According to HSE06+D3, CdMg3Ba2As4 [P-4m2, #115] has a theoretical band gap of 1.06 eV.
At the r2SCAN level, NiAcGe2Si [I4mm, #107] shows a magnetic moment of 0.00 μB per atom.
According to r2SCAN+rVV10, a (0001)-oriented surface of Cu4KSb2 [R-3m, #166] has a work function of 1.59 eV.
According to r2SCAN, ScBO3 [P21/c] has a magnetic moment of 0.00 μB per atom.